According to HSE06, Cu₆As₂PS₇ in Pm (distant pair) (remark: doubtful: it includes the strain energy of another functional's geometry) has a pair interaction energy (negative = attractive) of -0.263 eV.
According to HSE06, Ir3Sn4 in R-3m has a DOS within ~0.2 eV of EF of 0.302 states/eV per atom.
According to r2SCAN+SOC, cadmium at the tantalum position (Cd(Ta)) in α-Ta₂C (on 1 of 18 sublattice sites) (remark: doubtful: it includes the strain energy of another functional's geometry) has a substitutional energy of 3.81 eV.
According to N12-SX, the (100) face of Li₂RaGeSe₄ in I-42m (10.5 Å thick) has a calculated bandgap energy of 2.72 eV.
At the SevenNet-l3i5 (machine-learned potential) level, MgHg₂Se₃ in Imm2 shows a minimum optical phonon frequency ω_min at the Γ point (imaginary modes negative) of 26.07 cm⁻¹.
According to mBEEF, lithium at the platinum position (Li(Pt)) in Ba₃PtO₄ in I4/mmm (on 1 of 4 sublattice sites) has a calculated widest band gap in the vicinity of the Fermi level of 2.405 eV and a calculated electronic gap between occupied and empty levels of 0.000 eV.
According to optPBE-vdW, RuSn₂ in I4/mcm has a DOS within ~0.4 eV of EF of 0.656 states/eV per atom.
At the vdW-DF2 level, a neutral rhodium-site vacancy (V(Rh)) in MgMoRh₂ in P4/mmm (32-atom supercell) shows a DOS within ~0.4 eV of EF of 0.704 states/eV per atom.
According to LDA, a (010) film of VRh5 (about 11 Å thick, with Pd for the outermost Rh) has a DOS within ~0.2 eV of EF of 1.023 states/eV per atom.
According to r2SCAN+SOC, a neutral antimony-site vacancy (V(Sb)) (4-fold site) in MgLaSb₂ in P4/nmm (32-atom supercell) has a DOS within ~0.4 eV of EF of 0.435 states/eV per atom.
According to PBEsol, the (010) face of CsVCl₆ in C2/m (17.2 Å thick) has a conduction band minimum below the vacuum level of 6.21 eV.
At the optPBE-vdW level, the (100) face of In₄AlP₄As in I-4m2 (6.2 Å thick) (remark: doubtful: it includes the strain energy of another functional's geometry) shows a surface formation energy of 0.76 J m-2.
According to SOGGA, Sr₆Pt₂Au in P-31m (remark: doubtful: it includes the strain energy of another functional's geometry) has a ΔHf of -0.46 eV atom⁻¹.
At the r2SCAN level, Pd₃Ag₂Sn in Cmmm shows a DOS within ~0.2 eV of EF of 0.249 states/eV per atom.
At the r2SCAN level, Ni substituting for Li in Li2CuAsS4 in I-42m (1 in 8) shows a total spin magnetic moment of the cell of 1 Bohr magnetons and a highest spin magnetic moment among all atomic sites of 0.871 Bohr magnetons.
At the r2SCAN level, a neutral nitrogen-site vacancy (V(N)) (site 3 of 5) in Ga₂Al₄N₅As in Cm (24-atom supercell) shows a mean radial shift ⟨Δr⟩ of the defect's first neighbours (negative if inward) of -0.081 Å and a greatest distance moved by any host atom of 0.429 Å.